Na2AcYTe4 (P2/m)
functional: MS0
calculated VBM–CBM gap: 1.83 eV

tetragonal In2NAs (P-4m2, no. 115), -2.4% (001) biaxial strain
functional: PBEsol+SOC
calculated VBM–CBM gap: 0.00 eV